Calculated properties

formula	symmetry	method	calculated bandgap energy [eV]	experimental value
CeHfO4	P2/c	HSE	3.51	-
Li2CN2	I4/mmm	HSE	4.88	-
Pb6TiO8	P21/c	r²SCAN	2.10	-
Cu4MgNb2Te8	C222	HSE	1.45	-
Ac$_2$O$_3$	Cmcm	HSE	4.72	-
Pt$_2$CdCuO$_6$	Cmmm	r2SCAN+U	0.49	-
In$_3$Ti$_5$	P6$_3$/mcm	r²SCAN	0.00	-
HgCs$_2$Br$_3$Cl	Pnma	r2SCAN+rVV10	2.85	-
Sb$_2$Te$_3$	P6$_3$mc	HSE	0.49	Sb2Te3 (tetradymite, R-3m): band gap 0.3 eV (298 K)
Cu$_3$Pt	Pm$\bar{3}$m	r²SCAN	0.00	band gap 0 eV (ordered L1_2, metallic, no gap)
Sn$_4$YLa$_3$O$_{14}$	R$\bar{3}$m	HSE	4.42	-
PdFeCa$_2$H$_6$	Fm$\bar{3}$m	HSE	1.51	-
TaVO5	Pnma	r2SCAN+U+rVV10	2.88	-
Al$_2$Pd$_2$O$_7$	C2/m	HSE	3.14	-
PdZnO$_3$	R3c	r2SCAN+rVV10	0.58	-
AlHfAs	P4/nmm	GGA-PBEsol	0.00	-